{"compound": "(101) surface of α-cristobalite SiO2 with 4.9 Q³ silanols/nm²", "system": "band of the Si-O stretch of O bonded to B and Si (mixed with the B-O stretch of O bonded to B and Si; the lower in wavenumber of 2 such; one mode per cell) at the reacting site after the step B-O-H* + Hf(NMe2)4 → B-O-Hf(NMe2)3* + HNMe2 (earlier: BCl3 binds at O-H and loses Cl as HCl, then H2O replaces the grafted group's Cl with OH, releasing HCl (twice)), 1.6 nm² supercell", "method": "rev-vdW-DF2", "remark": "not checked against measurements; the product may have lower forms", "infrared intensity (per cell, field normal to the surface) [km/mol]": 5.9}
{"compound": "hydroxylated monoclinic HfO2(-111), with 2.3 terminal OH and 2.3 bridging OH per nm²", "system": "band of the scissor of CH2 bonded to C and Si (one mode per cell) at the reacting site after the step O-H* + Si(nPr)Cl3 → O-Si(nPr)Cl2* + HCl, 1.3 nm² cell", "method": "r2SCAN+rVV10", "remark": "not checked against measurements; the product may have lower forms", "infrared intensity (per cell, field normal to the surface) [km/mol]": 1.6}
{"compound": "amorphous InGaZnO4 surface with 6.9 OH groups per nm²", "system": "band of the O-H stretch of weakly hydrogen-bonded OH bonded to Ga (one mode per cell) at the reacting site before the step O-H* + HfCl4 → O-HfCl3* + HCl, 1.2 nm² supercell", "method": "GGA-PBEsol", "remark": "not checked against measurements; one small patch, and a learned potential made the glass; rough, from few k-points", "infrared intensity (per cell, summed over both in-plane directions) [km/mol]": 420}
{"compound": "(0001) face of beta-Si3N4 carrying 6.0 NH2 sites and 6.0 NH sites per nm²", "system": "band of the antisymmetric deformation of CH3 bonded to C (mixed with the bend of CH bonded to two C and Ru; 3 modes per cell) at the reacting site after the step N-H* + Ru(EtCp)(dmpd) → N-Ru(EtCp)* + Hdmpd (dmpd = 2,4-dimethylpentadienyl), 1.5 nm² supercell", "method": "r2SCAN+rVV10", "remark": "not checked against measurements; the product may have lower forms", "infrared intensity (per cell, field normal to the surface) [km/mol]": 5.9}
{"compound": "otherwise hydrogen-terminated Ge(110) surface", "system": "band of the bend of GeH bonded to three Ge (4 modes per cell) beside the reacting site before the step H2S(g) → SH* + H* (at two bonded surface atoms (bare Ge and bare Ge)), 1.4 nm² supercell", "method": "rev-vdW-DF2", "remark": "not checked against measurements", "infrared intensity (per cell, field normal to the surface) [km/mol]": 2.6}
{"compound": "hydroxylated (1-102) surface of α-Al2O3 at OH coverages of 4.1 nm⁻² (terminal) and 4.1 nm⁻² (bridging)", "system": "band of the Al-O stretch of OH bonded to Al (one mode per cell) at the reacting site before the step O-H* + SiMe3(NMe2) → O-SiMe3* + HNMe2, 1.2 nm² supercell", "method": "GGA-PBEsol", "remark": "not checked against measurements; rough, from few k-points", "infrared intensity (per cell, summed over both in-plane directions) [km/mol]": 170}
{"compound": "bare iridium (111) substrate", "system": "band of the symmetric Pt-C stretch of CH3 bonded to Pt (one mode per cell) at the reacting site after the step Pt(MeCp)Me3 → C9H15Pt* + H* (Pt(MeCp)Me3 dissociates at a C-H bond of the ring's methyl), 1.0 nm² supercell", "method": "r2SCAN+rVV10", "remark": "not checked against measurements; the product may have lower forms", "infrared intensity (per cell, field normal to the surface) [km/mol]": 5.6}
{"compound": "Ru(0001), with a quarter layer of O in hcp hollows (2×2)", "system": "band of the bend of CH bonded to two C and Ru (mixed with the C-C stretch of CH bonded to two C and Ru; the highest in wavenumber of 5 such; 3 modes per cell) at the reacting site after the step RuCp2 → C10H9Ru* + H* (RuCp2 dissociates at a C-H bond of a ring), 1.0 nm² cell", "method": "r2SCAN+rVV10", "remark": "not checked against measurements; the product may have lower forms", "infrared intensity (per cell, field normal to the surface) [km/mol]": 1.1}
{"compound": "H-terminated Si(100)-(2×1) (one H per dimer atom)", "system": "band of the C-C stretch of CH3 bonded to C (mixed with the rock of CH3 bonded to C; the higher in wavenumber of 2 such; one mode per cell) at the reacting site after the step Si-H* + Hf(NEtMe)4 → Si-NEtMe* + HfH(NEtMe)3, 1.2 nm² supercell", "method": "GGA-PBEsol", "remark": "not checked against measurements; the product may have lower forms", "infrared intensity (per cell, field normal to the surface) [km/mol]": 0.1}
{"compound": "bare Mo(110)", "system": "band of the C-H stretch of CH3 bonded to Mo and Si (the highest in wavenumber of 3 such; 2 modes per cell) at the reacting site before the step F* + SiMe3* → SiMe3F (earlier: SiMe3F dissociates at its bond to F), 1.1 nm² cell", "method": "GGA-PBEsol", "remark": "not checked against measurements", "infrared intensity (per cell, field normal to the surface) [km/mol]": 3.0}
{"compound": "zinc-blende ZnS(110) slab bearing two intact H2S, one SH and one H for every three surface Zn atoms", "system": "band of the S-H stretch of hydrogen-bonded SH2 bonded to Zn (the lower in wavenumber of 2 such; one mode per cell), 1.2 nm² supercell", "method": "GGA-PBEsol", "remark": "not checked against measurements; rough, from few k-points", "infrared intensity (per cell, summed over both in-plane directions) [km/mol]": 4800}
{"compound": "bare rhodium (111) substrate", "system": "band of the symmetric Rh-N stretch of NH bonded to N and two Rh (mixed with the skeletal bend at NH bonded to N and two Rh; skeletal bend at Rh bonded to N and 9 Rh; one mode per cell) at the reacting site after the step N2H4 → NHNH2* + H* (N2H4 dissociates at a bond to H), 1.0 nm² supercell", "method": "rev-vdW-DF2", "remark": "not checked against measurements; the product may have lower forms", "infrared intensity (per cell, field normal to the surface) [km/mol]": 0.3}